{"compound": "Mn solute at the Σ5(210)[001] STGB in bcc Mo", "system": "one solute atom per 0.89 nm²", "method": "r2SCAN", "remark": "not checked against measurements; the fracture surfaces are metastable", "solute energy at the most stable free-surface site on either side of the fracture, relative to substitutional solution in bulk Mo (negative = segregates) [eV]": -1.39}
{"compound": "low-density a-InGaZnO4 model with ρ = 4.75 g·cm⁻³", "system": "In atom (neighbours O at 2.07, 2.14, 2.17 and 2.17 Å; nearest metal In at 3.02 Å; 2.03 Å from the defect) with the most spin in its sphere at an O vacancy (charge +1; the missing O was bonded to 3 In; nearest metals In at 2.0 Å, In at 2.2 Å, In at 2.3 Å, Ga at 3.3 Å and Ga at 3.7 Å)", "method": "LAK on r2SCAN geometries", "remark": "a learned potential made the glass; this form is never the stable one in HSE06", "l = 0 component of the spin population in the atom's PAW augmentation sphere [electrons]": 0.087, "p spin population ρ_p inside the atom's PAW sphere [electrons]": 0.052, "d-projected spin population within the atomic PAW sphere [electrons]": 0.010}
{"compound": "aqueous half-reaction [Sn(H2PO4)(OH)3(H2O)2] + 2 H⁺ + 2 e⁻ ⇌ [Sn(HPO4)(H2O)3] + 2 H2O", "system": "ligand, in any protonation state: phosphate", "method": "ωB97M-V/SMD//B3LYP-D4 with no outer waters", "remark": "this method missed its lab check; the method's mean absolute error on like measurements is 0.49 V", "E° vs SHE [V]": 0.36}
{"compound": "reaction Ru(CH2CHCHCH2)(CO)3(g) + 4 (CH3)2NNH2(g) → Ru(s) + 4 CH3NCH2(g) + 4 HCN(g) + 3 CO(g) + 7 H2(g)", "method": "RPBE//rev-vdW-DF2", "remark": "this method missed its lab check, putting depositions too far uphill", "electronic contribution to the reaction energy [eV]": 7.80, "reaction free energy at 200 °C with each gas at 1 bar [eV]": -3.27, "reaction free energy at 300 °C with each gas at 1 bar [eV]": -5.13, "reaction free energy at 400 °C with each gas at 1 bar [eV]": -7.01}
{"compound": "bare W(110) surface", "system": "C atom (in C4H10AlO; bonded to H, O and 2 C) of reacted AlMe2(OiPr) (split into C4H10AlO (on W) and CH3 (on W)), coverage 0.88 per nm²", "method": "PBEsol ΔSCF on r2SCAN+rVV10 geometries", "remark": "its lab check passed, but had no case like this; other products may be lower", "C 1s BE (vs. E_F, one-point calibration to experiment) [eV]": 286.59}
{"compound": "corundum (Al2O3)", "system": "complex of Si at the Al position and H at an interstitial site, charge 0", "method": "r2SCAN", "remark": "such values missed their lab check", "initial-state O 1s core-level binding-energy shift relative to the perfect crystal (single atom 1.9 Å from the defect center, lower value of the 2 inequivalent sites at that distance) [eV]": 0.09, "initial-state O 1s core-level shift (CLS, binding-energy scale) from pristine bulk for one atom in the shell 1.9 Å from the defect center, higher in value of the shell's 2 site classes [eV]": 0.17, "initial-state O 1s BE shift vs. pristine bulk (one atom, 2.1 Å from defect center) [eV]": -1.89, "initial-state O 1s BE shift vs. pristine bulk (one atom, 2.2 Å from defect center) [eV]": 0.48, "initial-state O 1s BE shift vs. pristine bulk (one atom, 2.3 Å from defect center) [eV]": 0.53, "initial-state O 1s BE shift vs. pristine bulk (one atom, 2.4 Å from defect center) [eV]": 0.93}
{"compound": "low quartz (SiO2)", "system": "N at an interstitial site, net spin 0 μB at charge -1 and 1 μB at charge -2, in a metastable form at charge -1", "method": "HISS", "remark": "a lower electronic state was found; one charge is never the lowest (negative U); one vibration describes it poorly; such barriers missed their lab check, and real ones can be far lower", "classical barrier for electron capture at charge state -1 (configuration-coordinate diagram) [eV]": 0.59}
{"compound": "the gas-phase dissociative ionization e⁻ + CHF2CF2 → C2F4⁺ + H + 2 e⁻", "system": "parent molecule: 1,1,2,2-tetrafluoroethyl radical", "method": "CCSD(T)//ωB97X-D3(BJ)", "remark": "not checked against measurements", "thermodynamic energy threshold E_thr at 0 K [eV]": 12.16}
{"compound": "Ta(NH3)I3(ads) → Ta(NH2)I3(ads) + H(ads) on ε-TaN(10-11) (N termination)", "method": "harmonic transition-state theory on optB88-vdW//rev-vdW-DF2", "remark": "the same calculation in rev-vdW-DF2 missed its lab check on barriers; further bonds break past the saddle", "log10 of the rate constant of the forward reaction in s⁻¹ at 200 °C": 7.3, "log10 of the rate constant of the forward reaction in s⁻¹ at 300 °C": 8.3, "log10 of the rate constant of the forward reaction in s⁻¹ at 400 °C": 8.9, "log10 of the reverse reaction rate per site in s⁻¹ at unit coverages and 300 °C": -2.9}
{"compound": "surface-hydroxylated m-HfO2(-111) (2.3 OH_t and 2.3 OH_br per nm²)", "method": "HSE06 ΔSCF on r2SCAN+rVV10 geometries", "remark": "its lab check passed, but had no case like this", "O 1s core-electron binding energy (CEBE) in the slab interior at ~5 Å depth, referred to vacuum and anchored to one measured line [eV]": 535.20}
{"compound": "CoCl2* + Al* → AlCl* + CoCl* step on the (0001) surface of Co", "method": "harmonic transition-state theory on r2SCAN+rVV10//rev-vdW-DF2", "remark": "the same calculation in rev-vdW-DF2 missed its lab check on barriers; the saddle has no imaginary mode on a rigid slab; the saddle is only one stage's, and another may be higher; DFT didn't follow the whole path", "log10 of the forward rate constant in s⁻¹ at 200 °C, per site at unit coverages": 12.8, "log10 of the forward rate constant in s⁻¹ at 300 °C, per site at unit coverages": 12.8, "log10 of the forward rate constant in s⁻¹ at 400 °C, per site at unit coverages": 12.8, "log10 of the reverse reaction rate per site in s⁻¹ at unit coverages and 300 °C": 5.5}
{"compound": "TS2 for Si–N bond cleavage in Si(NH2)2(OH)–N(SiH3)2 (silicon nitride cluster model) by HF2⁻ in water", "system": "3 further explicit waters, etchant at 1 mol/L, associative path; at this point: 2 H transfers", "method": "B3LYP-D4/C-PCM", "internuclear distance of the scissile Si–N bond to the leaving group [angstrom]": 1.778, "imaginary frequency magnitude [cm^-1]": 654}
{"compound": "HBr adsorbed on clean Si(100)-p(2×2) with tilted dimers, 1.7 molecules nm⁻²", "system": "removal of one surface atom as SiBr(g), 1.18 nm² cell", "method": "r2SCAN+rVV10", "remark": "not checked against measurements; an upper bound", "removal energy at the easiest site found, with any ligands taken from the surface [eV]": 6.24}
{"compound": "gaseous GaH3(NHMe2)", "system": "name: (dimethylamine)trihydridogallium", "method": "ωB97X-D3(BJ)", "ZPE correction [eV]": 3.179}
{"compound": "amorphous In-Ga-Zn oxide (In:Ga:Zn = 2:2:1)", "system": "Zn atom (bonded to 4 O at 1.99 to 2.05 Å), defect-free, quenched sample 7", "method": "LAK on r2SCAN geometries", "remark": "such values missed their lab check; a learned potential made the glass", "⁶⁷Zn quadrupolar coupling constant C_Q [MHz]": 13.2}
{"compound": "gas-phase dissociative ionization e⁻ + iPr-amd → (CH3)2CHNC(CH3)N + iPr⁺ + 2 e⁻", "system": "parent molecule: the neutral radical of the N,N'-diisopropylacetamidinato ligand", "method": "ωB97M-V//ωB97X-D3(BJ)", "remark": "not checked against measurements", "thermodynamic energy threshold E_thr at 0 K [eV]": 10.38}
{"compound": "gaseous ZrF4(CO)⁺", "system": "doublet, in loosely held pieces, cation of: carbonyltetrafluorozirconium", "method": "ωB97X-D3(BJ)", "remark": "DFT may falsely share the charge between the ion's pieces", "ZPE correction [eV]": 0.399, "largest harmonic wavenumber [cm^-1]": 2169}
{"compound": "gaseous CrOF⁻", "system": "quintet, anion of: fluorooxochromium", "method": "PBE0-D3(BJ)//ωB97X-D3(BJ)", "triplet–quintet electronic energy gap, E(triplet) − E(quintet) [eV]": 0.54}
{"compound": "reaction Ti(N(CH3)2)2(NH)Cl2* → Ti(N(CH3)2)2(HCl)NCl* on N/Ti-terminated TiN(100)", "method": "r2SCAN+rVV10//rev-vdW-DF2", "remark": "the same calculation in rev-vdW-DF2 missed its lab check", "forward barrier E_a,fwd, referenced to the adsorbed reactant [eV]": 1.99}
{"compound": "bare β-Si3N4(0001)", "system": "C atom (bonded to 3 H, and to Si of the surface) of intact adsorbed InMe3, coverage 0.67 per nm²", "method": "r2SCAN ΔSCF on r2SCAN+rVV10 geometries", "remark": "not checked against measurements; the surface is metastable, as it has a lower form; partly dissociated, with a bond stretched by over 18%; at best metastable, as a reacted form is lower", "ΔBE(C 1s) vs. C bonded to 3 H and In in InMe3(g) [eV]": 0.35, "initial-state part of the C 1s shift (relative to C bonded to 3 H and In in gaseous InMe3) [eV]": 1.30, "final-state (screening) part of the C 1s shift (relative to C bonded to 3 H and In in gaseous InMe3) [eV]": -0.95}
{"compound": "pyridine adsorbed on a free monolayer of WS2", "system": "coverage 0.72 per nm², intact", "method": "r2SCAN+rVV10", "q_ads (Bader, net) [e]": 0.02, "change in vacuum level on adsorption [eV]": -0.13}
{"compound": "Sn-doped 3C-SiC (F-43m, 4.5×10²⁰ cm⁻³, 0.926% of Si sites substituted)", "system": "periodic array of neutral dopants, at the undoped r2SCAN lattice, no spin-orbit coupling", "method": "TASK on r2SCAN geometries", "remark": "not checked against measurements", "free-carrier-to-dopant ratio n_free/N_dop (carriers in host bands)": 0.00}
{"compound": "the Σ3 (11-1)/(-1-15)[1-10] asymmetric tilt grain boundary in L12 Al3Sc", "method": "r2SCAN + Landauer transport", "remark": "this method missed its lab check on pure metals' clean boundaries", "resistance–area product (RA) [fΩ m²]": 2.16, "average electron reflection coefficient, incident from the (11-1) grain [%]": 53.4, "average electron reflection coefficient, incident from the (-1-15) grain [%]": 56.1, "area-normalized Landauer conductance [×10¹⁵ S/m²]": 0.2536}
{"compound": "gas-phase ion-pair formation e⁻ + B(NMe2) → B⁺ + NMe2⁻ + e⁻", "method": "ωB97M-V//ωB97X-D3(BJ)", "remark": "not checked against measurements", "thermodynamic energy threshold E_thr at 0 K [eV]": 13.03}
{"compound": "amorphous In-Ga-Zn oxide (In:Ga:Zn = 5:1:6)", "system": "In atom (bonded to 6 O; 3.30 Å from the defect) at interstitial H (charge -1; as H on metal; nearest metals Zn at 1.9 Å, In at 2.0 Å, In at 2.2 Å, Zn at 3.2 Å and Ga at 3.3 Å)", "method": "r2SCAN", "remark": "such values missed their lab check, which had only other elements; a learned potential made the glass; usually not the lowest form at this charge", "¹¹⁵In NMR quadrupolar coupling parameter C_Q [MHz]": 189, "electric field gradient asymmetry parameter": 0.44}
{"compound": "Cu", "space_group": "Fm-3m", "system": "Zn on Cu's site at the extrinsic stacking fault on (111)", "method": "PBEsol on r2SCAN geometries", "remark": "not checked against measurements", "E_seg at the site nearest the fault plane, negative for binding [eV]": -0.024, "ΔE_seg (most favorable site near the fault, negative = segregation favored) [eV]": -0.027}
{"compound": "reaction Ti(CH3NCH2)(N(CH3)2)Cl2* → Ti(N(CH3)2)Cl2* + CH3NCH2* on Al-terminated γ-TiAl(110)", "method": "RPBE//rev-vdW-DF2", "remark": "this method puts whole depositions too far uphill", "energy of reaction with all species adsorbed separately [eV]": 0.01}
{"compound": "B2H6 adsorbate on the (010) face of fluorinated β-Ga2O3, 2.9 terminal F/nm² and 8.7 bridging F/nm²", "system": "coverage 0.73 per nm², intact", "method": "rev-vdW-DF2//r2SCAN+rVV10", "remark": "not checked against measurements; the surface is metastable, as it has a lower form", "E_ad (negative values indicate attraction to the surface) [eV]": -0.54}
{"compound": "the aqueous cleavage of the Si-H bond of Si(OH)2F-H by F⁻", "system": "3 further explicit waters, etchant at 1 mol/L, associative path", "method": "LC-ωPBE-D3(BJ)/SMD//B3LYP-D4", "remark": "this method missed its lab check", "free energy of the product complex with respect to the isolated reactants at 25 °C [kJ/mol]": -78.5}
{"compound": "reaction Ir(CH2CHCH2)3(g) + 9 (CH3)2NNH2(g) → Ir(s) + 9 CH3NCH2(g) + 9 HCN(g) + 33/2 H2(g)", "method": "optB88-vdW//rev-vdW-DF2", "remark": "this method missed its lab check, putting depositions too far uphill", "electronic contribution to the reaction energy [eV]": 14.23, "reaction free energy at 200 °C with each gas at 1 bar [eV]": -7.22, "reaction free energy at 300 °C with each gas at 1 bar [eV]": -10.73, "reaction free energy at 400 °C with each gas at 1 bar [eV]": -14.29}
{"compound": "F interstitial segregant at the (103)[010] symmetrical tilt grain boundary in C11b-type MoSi2", "system": "one solute atom per 0.99 nm²", "method": "RPBE", "remark": "not checked against measurements", "ΔW_sep per solute atom (Rice-Wang), as-cleaved solute site, negative for embrittlement [eV]": -4.68}
{"compound": "fragmentation of BaBr into barium and bromine atoms in the vapor phase", "method": "B2GP-PLYP-D3(BJ)//ωB97X-D3(BJ)", "remark": "not checked against measurements", "dissociation energy at 0 K [eV]": 4.16}